When VTi5C6 (C2/m) (-0.75% biaxial strain in the (100) plane) is calculated with r²SCAN, the calculated Eg is 0.00 eV.

When Cr2GaC MAX phase is calculated with LAK, the near-Fermi-level density of states (DOS, window half-width ≈ 0.2 eV) is 0.603 states/eV per atom.

When CrTl (Fd-3m) is calculated with SevenNet-0 (machine-learned potential) (remark: without LO-TO splitting), the top zone-centre optical mode is 94 1/cm.

We ran MACE-MPA-0 (machine-learned potential) on Ba2In2O5 (C2/m) and found that its G_VRH is 34.09 GPa, its Hill Young's modulus EH is 87.54 GPa, its Poisson's ratio (Voigt–Reuss–Hill average) is 0.284, its polycrystalline longitudinal elastic wave velocity vl is 4.367 km s⁻¹, its transverse wave speed cT in a polycrystalline solid is 2.399 km s⁻¹ and its elastic-constant Debye temperature TD is 302.7 K.

When CaFeSn (P4/nmm) is calculated with GGA-PBEsol, the E_form is -0.21 eV per atom.

When LaCoIn6 (P4/mmm) is calculated with HSE03, the calculated Eg is 0.00 eV.

When Sn5Se2I6 (C2/m) (on the lattice of Pb5Se2I6) is calculated with rev-vdW-DF2, the electron band mass is 0.45 mₑ.

We ran GGA-PBEsol on GaAl2BAs4 (Imm2) and found that its atomic volume is 20.4 Å³ per atom.

Experiment gives ZnS (β, F-43m) a band gap of 3.6 eV (0 K). We ran SOGGA11 on ZnS (P63mc) and found that its calculated Eg is 2.09 eV.

When Ca6SO2I6 (P-31m) is calculated with r2SCAN+D3(BJ), the directionally averaged hole effective mass (harmonic mean) is 0.602 mₑ, the G_VRH is 9.96 GPa, the Hill Young's modulus EH is 26.42 GPa, the elastic stiffness c11 is 55.54 GPa and the elastic stiffness c12 is 32.92 GPa.

When AgAuIn3 (P2/m) is calculated with N12, the near-Fermi-level density of states (DOS, window half-width ≈ 0.2 eV) is 0.401 states/eV per atom.

When Li4Ba2SrCaBi4 (C2/m) is calculated with SevenNet-0 (machine-learned potential), the atomic volume is 30.6 Å³ per atom.

We ran SevenNet-l3i5 (machine-learned potential) on BaSr3Au4Si4 (C2/m) and found that its atomic volume is 25.9 Å³ per atom.

We ran rev-vdW-DF2 on Ga2O3 (Pnma) (+2.25% uniaxial strain along [100]) and found that its directionally averaged hole effective mass (harmonic mean) is 3.514 mₑ, its strain-induced change in total energy is 4.276 meV per atom and its axial stress under uniaxial loading (tensile positive) is 5.402 GPa.

When Ga2Sn4BiAs (Aem2) is calculated with r²SCAN, the B0 is 45 GPa.

In the lab, unstrained CsMnBr3 (CsNiCl3 type, P63/mmc) shows an ordered moment of 3.5 μB (for Mn, 4.5 K). When CsMnBr3 (P63/mmc) (+1% biaxial strain in the (0001) plane) is calculated with HISS (remark: not the ground state), the maximum site-projected spin moment is 4.657 μ_B.

When Te2Se (P63mc) (+3% uniaxial strain along [0001], other dimensions held) is calculated with r2SCAN+D3(BJ), the calculated lowest direct band-gap energy E_dir is 0.731 eV.

We ran r²SCAN on Ti4CoNi8Al3 (P4/mmm) (at 8 GPa) and found that its magnetic moment per atom is 0.37 μB/atom.

When MgHg3SSe3 (P3m1) is calculated with M06-SX, the calculated lowest direct band-gap energy E_dir is 0.779 eV.

When MnGe2 (I4/mmm) is calculated with PET-OMat-S (machine-learned potential), the G_VRH is 67.39 GPa, the Hill Young's modulus EH is 174.9 GPa, the elastic stiffness c11 is 203.3 GPa, the elastic stiffness c12 is 139.3 GPa, the elastic stiffness c13 is 103.3 GPa and the elastic stiffness c33 is 201.8 GPa.

We ran MACE-MPA-0 (machine-learned potential) on TlYbO2 (R-3m) (remark: doubtful: it relaxed to a cell whose proportions differ from the given one's by over 8%) and found that its E_form is -1.99 eV per atom.

When MgSc3S (Cmmm) is calculated with r²SCAN, the near-Fermi-level density of states (DOS, window half-width ≈ 0.2 eV) is 0.626 states/eV per atom.

When Ge2ZrSnO6 (Pm) is calculated with MACE-MPA-0 (machine-learned potential), the lowest zone-center optical phonon frequency (negative if imaginary) is 75.87 1/cm.

We ran SCAN on KVSe2O8 (C2/m) (remark: doubtful: it includes the strain energy of another functional's geometry) and found that its E_form is -1.43 eV per atom.

We ran MACE-MPA-0 (machine-learned potential) on TiWAl6 (C2/m) and found that its B0 is 148 GPa.

When Ca4PdS6 (R-3c) is calculated with GGA-PBEsol, the B0 is 50 GPa.

We ran GGA-PBEsol on Li2BaCrO4 (I-42m) and found that its electron band mass is 1.33 mₑ.

We ran GGA-PBEsol on Ag2PbSnO4 (P-6m2) (remark: doubtful: the gap is so narrow that the bands may be crossed or inverted) and found that its calculated lowest direct band-gap energy E_dir is 0.335 eV.

When Cu2GaMnSe4 (Aem2) is calculated with r²SCAN (remark: not the ground state), the magnetic moment per atom is 0.52 μB/atom.

When MnPtCu2 (P4/mmm) is calculated with HSE03, the near-Fermi-level density of states (DOS, window half-width ≈ 0.2 eV) is 0.170 states/eV per atom, the spin polarization near EF is -6.87 % and the maximum site-projected spin moment is 4.339 μ_B.

We ran GGA-PBEsol on FePd3B4 (Pmm2) (spins parallel) and found that its atomic volume is 9.5 Å³ per atom.

We ran optB88-vdW on Sr3Pd3Ga2Sn (Cm) (remark: doubtful: it includes the strain energy of another functional's geometry) and found that its total-energy difference E − E(ordered Amm2) is -3.282 meV per atom.